{"formula": "Al5CuIrTi", "sg": "P3m1", "xc": "PBEsol", "formation energy [eV per atom]": -0.4}
{"formula": "V2Co3", "sg": "Cmcm", "xc": "HSE06", "formation energy [eV per atom]": 0.3}
{"formula": "Bi2SnHg", "sg": "Fm-3m", "xc": "WC", "remark": "doubtful: it includes the strain energy of another functional's geometry", "formation energy [eV per atom]": 0.1}
{"formula": "FeCuCaGe2", "sg": "I-4m2", "xc": "r2SCAN", "remark": "not the ground state; doubtful", "formation energy [eV per atom]": -0.3}
{"formula": "Zn5STe4", "sg": "I-4", "xc": "optPBE-vdW", "formation energy [eV per atom]": -0.5}
{"formula": "Ni2Co", "sg": "C2/m", "xc": "r2SCAN", "remark": "doubtful: it includes the strain energy of another functional's geometry", "formation energy [eV per atom]": 0.0}
{"formula": "CuMoO4", "sg": "Cmmm", "xc": "HSE06", "formation energy [eV per atom]": -1.4, "measured": "CuMoO4 (P-1): formation enthalpy = -225 kcal/mol (298 K)"}
{"formula": "MoAu2", "sg": "Cmcm", "xc": "r2SCAN", "formation energy [eV per atom]": 0.3}
{"formula": "Sr4Hg5La", "sg": "P4/mmm", "xc": "MACE-MPA-0 (machine-learned potential)", "formation energy [eV per atom]": -0.5}
{"formula": "BiInCsH", "sg": "P3m1", "xc": "rev-vdW-DF2", "formation energy [eV per atom]": -0.3}
{"formula": "TaW2Al", "sg": "Fm-3m", "xc": "HSE06", "remark": "doubtful: it includes the strain energy of another functional's geometry", "formation energy [eV per atom]": 0.2}
{"formula": "Pt3Mo", "sg": "Pmmm", "xc": "r²SCAN+SOC", "formation energy [eV per atom]": -0.3}